Computed values

[Boltzmann equation in PET-MAD, on a structure that the potential relaxed and DFT didn't, with Rh's mass set to 192.2] IrRhP₂Te₂ in P2₁, monoclinic, temperature: 300, mass of: Rh, mass: 192.2: mean lattice thermal conductivity at 300 K by the Boltzmann equation in a learned potential, with one element's mass changed = 28.28 W/(m K), lattice thermal conductivity in its best direction at 300 K by the Boltzmann equation in a learned potential, with one element's mass changed = 30.71 W/(m K), lattice thermal conductivity in its worst direction at 300 K by the Boltzmann equation in a learned potential, with one element's mass changed = 25.34 W/(m K), ratio of the best direction's lattice thermal conductivity to the worst's at 300 K by the Boltzmann equation in a learned potential, with one element's mass changed = 1.21, mean lattice thermal conductivity with one isotope of each element at 300 K by the Boltzmann equation in a learned potential, with one element's mass changed = 29.99 W/(m K), mean width of the phonons, as a share of their frequency, at 300 K by the Boltzmann equation in a learned potential, with one element's mass changed = 0.21 %
[Boltzmann equation in PET-MAD, on a structure that the potential relaxed and DFT didn't, with Mg's mass set to 45] Mg₂SeS in P4̄m2, tetragonal, temperature: 300, mass of: Mg, mass: 45.0: mean lattice thermal conductivity at 300 K by the Boltzmann equation in a learned potential, with one element's mass changed = 17.39 W/(m K), lattice thermal conductivity in its best direction at 300 K by the Boltzmann equation in a learned potential, with one element's mass changed = 18.50 W/(m K), lattice thermal conductivity in its worst direction at 300 K by the Boltzmann equation in a learned potential, with one element's mass changed = 15.16 W/(m K), ratio of the best direction's lattice thermal conductivity to the worst's at 300 K by the Boltzmann equation in a learned potential, with one element's mass changed = 1.22, mean lattice thermal conductivity with one isotope of each element at 300 K by the Boltzmann equation in a learned potential, with one element's mass changed = 18.55 W/(m K), mean width of the phonons, as a share of their frequency, at 300 K by the Boltzmann equation in a learned potential, with one element's mass changed = 0.76 %
[Boltzmann equation in PET-MAD, on a structure that the potential relaxed and DFT didn't, with Al's mass set to 69.7] Al₂ZnGeSb₄ in I4̄, tetragonal, temperature: 300, mass of: Al, mass: 69.7: mean lattice thermal conductivity at 300 K by the Boltzmann equation in a learned potential, with one element's mass changed = 27.12 W/(m K), lattice thermal conductivity in its best direction at 300 K by the Boltzmann equation in a learned potential, with one element's mass changed = 28.06 W/(m K), lattice thermal conductivity in its worst direction at 300 K by the Boltzmann equation in a learned potential, with one element's mass changed = 25.25 W/(m K), ratio of the best direction's lattice thermal conductivity to the worst's at 300 K by the Boltzmann equation in a learned potential, with one element's mass changed = 1.11, mean lattice thermal conductivity with one isotope of each element at 300 K by the Boltzmann equation in a learned potential, with one element's mass changed = 27.64 W/(m K), mean width of the phonons, as a share of their frequency, at 300 K by the Boltzmann equation in a learned potential, with one element's mass changed = 0.59 %
[Boltzmann equation in PET-MAD, on a structure that the potential relaxed and DFT didn't, with Nb's mass set to 181] NbTaCaO₄ in Pma2, orthorhombic, temperature: 300, mass of: Nb, mass: 181.0: mean lattice thermal conductivity at 300 K by the Boltzmann equation in a learned potential, with one element's mass changed = 29.05 W/(m K), lattice thermal conductivity in its best direction at 300 K by the Boltzmann equation in a learned potential, with one element's mass changed = 39.01 W/(m K), lattice thermal conductivity in its worst direction at 300 K by the Boltzmann equation in a learned potential, with one element's mass changed = 11.09 W/(m K), ratio of the best direction's lattice thermal conductivity to the worst's at 300 K by the Boltzmann equation in a learned potential, with one element's mass changed = 3.52, mean lattice thermal conductivity with one isotope of each element at 300 K by the Boltzmann equation in a learned potential, with one element's mass changed = 29.28 W/(m K), mean width of the phonons, as a share of their frequency, at 300 K by the Boltzmann equation in a learned potential, with one element's mass changed = 0.62 %
[Boltzmann equation in PET-MAD, on a structure that the potential relaxed and DFT didn't, with K's mass set to 23] In₄K₄Ge₁₂Si₇ in P4̄3n, cubic, temperature: 300, mass of: K, mass: 23.0: mean lattice thermal conductivity at 300 K by the Boltzmann equation in a learned potential, with one element's mass changed = 1.61 W/(m K), lattice thermal conductivity in its best direction at 300 K by the Boltzmann equation in a learned potential, with one element's mass changed = 1.61 W/(m K), lattice thermal conductivity in its worst direction at 300 K by the Boltzmann equation in a learned potential, with one element's mass changed = 1.61 W/(m K), ratio of the best direction's lattice thermal conductivity to the worst's at 300 K by the Boltzmann equation in a learned potential, with one element's mass changed = 1.00, mean lattice thermal conductivity with one isotope of each element at 300 K by the Boltzmann equation in a learned potential, with one element's mass changed = 1.62 W/(m K), mean width of the phonons, as a share of their frequency, at 300 K by the Boltzmann equation in a learned potential, with one element's mass changed = 3.77 %
[Boltzmann equation in PET-MAD, on a structure that the potential relaxed and DFT didn't, with Pt's mass set to 106.4] Pt₂Y₂O₇ in Fd3̄m, cubic, temperature: 300, grain: 50, mass of: Pt, mass: 106.4: mean lattice thermal conductivity at 300 K by the Boltzmann equation in a learned potential, with one element's mass changed = 19.16 W/(m K), lattice thermal conductivity in its best direction at 300 K by the Boltzmann equation in a learned potential, with one element's mass changed = 19.16 W/(m K), lattice thermal conductivity in its worst direction at 300 K by the Boltzmann equation in a learned potential, with one element's mass changed = 19.16 W/(m K), ratio of the best direction's lattice thermal conductivity to the worst's at 300 K by the Boltzmann equation in a learned potential, with one element's mass changed = 1.00, mean lattice thermal conductivity with one isotope of each element at 300 K by the Boltzmann equation in a learned potential, with one element's mass changed = 19.19 W/(m K), mean width of the phonons, as a share of their frequency, at 300 K by the Boltzmann equation in a learned potential, with one element's mass changed = 1.21 %
[Boltzmann equation in PET-MAD, on a structure that the potential relaxed and DFT didn't, with Ga's mass set to 27] GaAl4N5 in R3m, temperature: 300, grain: 20, mass of: Ga, mass: 27.0: mean lattice thermal conductivity at 300 K by the Boltzmann equation in a learned potential, with one element's mass changed = 225.20 W/(m K), lattice thermal conductivity in its best direction at 300 K by the Boltzmann equation in a learned potential, with one element's mass changed = 241.52 W/(m K), lattice thermal conductivity in its worst direction at 300 K by the Boltzmann equation in a learned potential, with one element's mass changed = 192.56 W/(m K), ratio of the best direction's lattice thermal conductivity to the worst's at 300 K by the Boltzmann equation in a learned potential, with one element's mass changed = 1.25, mean lattice thermal conductivity with one isotope of each element at 300 K by the Boltzmann equation in a learned potential, with one element's mass changed = 229.03 W/(m K), mean width of the phonons, as a share of their frequency, at 300 K by the Boltzmann equation in a learned potential, with one element's mass changed = 0.19 %
[Boltzmann equation in PET-MAD, on a structure that the potential relaxed and DFT didn't, with Ca's mass set to 173] Sc₂CaBa₂S₆ in C2/c, monoclinic, temperature: 300, mass of: Ca, mass: 173.0: mean lattice thermal conductivity at 300 K by the Boltzmann equation in a learned potential, with one element's mass changed = 0.91 W/(m K), lattice thermal conductivity in its best direction at 300 K by the Boltzmann equation in a learned potential, with one element's mass changed = 1.52 W/(m K), lattice thermal conductivity in its worst direction at 300 K by the Boltzmann equation in a learned potential, with one element's mass changed = 0.54 W/(m K), ratio of the best direction's lattice thermal conductivity to the worst's at 300 K by the Boltzmann equation in a learned potential, with one element's mass changed = 2.83, mean lattice thermal conductivity with one isotope of each element at 300 K by the Boltzmann equation in a learned potential, with one element's mass changed = 0.91 W/(m K), mean width of the phonons, as a share of their frequency, at 300 K by the Boltzmann equation in a learned potential, with one element's mass changed = 4.94 %
[Boltzmann equation in PET-MAD, on a structure that the potential relaxed and DFT didn't, with Hf's mass set to 27] Al₄HfC₄ in P3̄m1, trigonal, temperature: 300, mass of: Hf, mass: 27.0 (remark: without scattering by electrons): mean lattice thermal conductivity at 300 K by the Boltzmann equation in a learned potential, with one element's mass changed = 36.57 W/(m K), lattice thermal conductivity in its best direction at 300 K by the Boltzmann equation in a learned potential, with one element's mass changed = 41.01 W/(m K), lattice thermal conductivity in its worst direction at 300 K by the Boltzmann equation in a learned potential, with one element's mass changed = 27.70 W/(m K), ratio of the best direction's lattice thermal conductivity to the worst's at 300 K by the Boltzmann equation in a learned potential, with one element's mass changed = 1.48, mean lattice thermal conductivity with one isotope of each element at 300 K by the Boltzmann equation in a learned potential, with one element's mass changed = 36.72 W/(m K), lattice thermal conductivity along a at 300 K by the Boltzmann equation in a learned potential, with one element's mass changed = 41.01 W/(m K)
[Boltzmann equation in PET-MAD, on a structure that the potential relaxed and DFT didn't, with Ta's mass set to 50.9] VTaO₅ in Pmn2₁, orthorhombic, temperature: 300, mass of: Ta, mass: 50.9: mean lattice thermal conductivity at 300 K by the Boltzmann equation in a learned potential, with one element's mass changed = 4.35 W/(m K), lattice thermal conductivity in its best direction at 300 K by the Boltzmann equation in a learned potential, with one element's mass changed = 5.97 W/(m K), lattice thermal conductivity in its worst direction at 300 K by the Boltzmann equation in a learned potential, with one element's mass changed = 2.45 W/(m K), ratio of the best direction's lattice thermal conductivity to the worst's at 300 K by the Boltzmann equation in a learned potential, with one element's mass changed = 2.44, mean lattice thermal conductivity with one isotope of each element at 300 K by the Boltzmann equation in a learned potential, with one element's mass changed = 4.35 W/(m K), mean width of the phonons, as a share of their frequency, at 300 K by the Boltzmann equation in a learned potential, with one element's mass changed = 4.10 %
[Boltzmann equation in PET-MAD, on a structure that the potential relaxed and DFT didn't, with Mg's mass set to 54.9] AlMgAsSe in Pmm2, orthorhombic, temperature: 300, mass of: Mg, mass: 54.9: mean lattice thermal conductivity at 300 K by the Boltzmann equation in a learned potential, with one element's mass changed = 12.31 W/(m K), lattice thermal conductivity in its best direction at 300 K by the Boltzmann equation in a learned potential, with one element's mass changed = 17.45 W/(m K), lattice thermal conductivity in its worst direction at 300 K by the Boltzmann equation in a learned potential, with one element's mass changed = 8.84 W/(m K), ratio of the best direction's lattice thermal conductivity to the worst's at 300 K by the Boltzmann equation in a learned potential, with one element's mass changed = 1.97, mean lattice thermal conductivity with one isotope of each element at 300 K by the Boltzmann equation in a learned potential, with one element's mass changed = 12.76 W/(m K), mean width of the phonons, as a share of their frequency, at 300 K by the Boltzmann equation in a learned potential, with one element's mass changed = 0.59 %
[Boltzmann equation in PET-MAD, on a structure that the potential relaxed and DFT didn't, with Li's mass set to 23] CuLiO₂ in C2/m, monoclinic, temperature: 300, mass of: Li, mass: 23.0: mean lattice thermal conductivity at 300 K by the Boltzmann equation in a learned potential, with one element's mass changed = 9.94 W/(m K), lattice thermal conductivity in its best direction at 300 K by the Boltzmann equation in a learned potential, with one element's mass changed = 21.16 W/(m K), lattice thermal conductivity in its worst direction at 300 K by the Boltzmann equation in a learned potential, with one element's mass changed = 3.28 W/(m K), ratio of the best direction's lattice thermal conductivity to the worst's at 300 K by the Boltzmann equation in a learned potential, with one element's mass changed = 6.46, mean lattice thermal conductivity with one isotope of each element at 300 K by the Boltzmann equation in a learned potential, with one element's mass changed = 10.16 W/(m K), mean width of the phonons, as a share of their frequency, at 300 K by the Boltzmann equation in a learned potential, with one element's mass changed = 3.52 %